Computed values

1. rearranged fluorinated m-HfO2(-111) with surface F, after 3.1 O/nm² are each replaced by 2 F, reaction O(surface) + 2 HF(g) → 2 F(surface) + H2O(g), surface area of 1.31 nm² per cell: HSE06//r2SCAN+rVV10 (remark: not checked against measurements; a rebuilt layer, which a real surface needn't reach) mean ΔE_rxn from zero up to this coverage -1.22 eV, mean reaction energy between 2.3 nm⁻² and this coverage -1.01 eV
2. F-covered Al(100) at a coverage of 0.8 F atoms/nm², starting from the clean surface, reaction F(g) → F(surface), surface area of 1.27 nm² per cell: r2SCAN+rVV10 (remark: this method missed its lab check) mean ΔE_rxn from zero up to this coverage -5.25 eV
3. monolayer H-terminated Si(111) (one H per top Si atom) after adsorbing 5.2 HCl molecules per nm², reaction HCl(g) → HCl(surface, split or whole), surface area of 1.15 nm² per cell: RPBE//r2SCAN+rVV10 (remark: r2SCAN+rVV10 missed its lab check on metals; a rebuilt layer, which a real surface needn't reach) mean ΔE_rxn from zero up to this coverage -0.38 eV, mean reaction energy between 3.5 nm⁻² and this coverage -0.52 eV
4. N-covered Cu(100) at a coverage of 7.9 N atoms/nm², starting from the clean surface, reaction N(g) → N(surface), surface area of 1.01 nm² per cell: RPBE//r2SCAN+rVV10 (remark: r2SCAN+rVV10 missed its lab check) mean ΔE_rxn from zero up to this coverage -4.14 eV
5. HBr/α-Al2O3(0001) adsorption system (5.1 molecules nm⁻², initially clean surface), reaction HBr(g) → HBr(surface, split or whole), surface area of 1.37 nm² per cell: rev-vdW-DF2//r2SCAN+rVV10 (remark: not checked against measurements) mean ΔE_rxn from zero up to this coverage -1.94 eV, mean reaction energy between 2.9 nm⁻² and this coverage -1.83 eV
6. initially bare β-Si3N4(10-10), after replacing 3.0 N per nm² by 3 Cl each, reaction N(surface) + 3/2 Cl2(g) → 3 Cl(surface) + 1/2 N2(g), 1.32 nm² cell: r2SCAN+rVV10 (remark: not checked against measurements; a rebuilt layer, which a real surface needn't reach; this coverage is unstable against its neighbours, or a lower structure was missed) mean ΔE_rxn from zero up to this coverage -5.87 eV
7. rearranged model of amorphous InGaZnO4 with OH termination in which fluorine replaces 6.9 OH groups per square nanometer, reaction OH(surface) + 1/2 F2(g) → F(surface) + 1/2 O2(g) + 1/2 H2(g), surface area of 1.16 nm² per cell: r2SCAN+rVV10 (remark: not checked against measurements; one patch of a glass that a learned potential made) mean ΔE_rxn from zero up to this coverage -0.47 eV